Simulation summary

compound  case  functional  remark  interaction energy (0.45 Å apart) [eV]  interaction energy (0.5 Å apart) [eV]  interaction energy (0.6 Å apart) [eV]  interaction energy (0.7 Å apart) [eV]  interaction energy (0.8 Å apart) [eV]  interaction energy (0.9 Å apart) [eV]
an isolated pair of neutral Re and Os atoms  lowest electronic state found, relative to the separate atoms  scalar-relativistic LDA  not checked against measurements  7488.0  5262.5  2650.8  1439.7  815.7  473.6